Computed values

fluorite-type CoSi2 (Fm-3m) by PBE → density of states within about 0.2 eV of the Fermi level 0.350 states/eV per atom, mean Fermi velocity 7.348 10⁵ m/s
YInN2 (P-4m2) by PBEsol (remark: without LO-TO splitting) → highest zone-center phonon 559 cm-1